Calculated properties

WC predicts that Ru2CoCu in Pmm2, #25 has a density of states within about 0.2 eV of the Fermi level of 1.197 states/eV per atom, a mean Fermi velocity of 2.512 10⁵ m/s, a spin polarisation near the Fermi level of -22.17 % and a largest spin moment on one atom of 1.289 μB.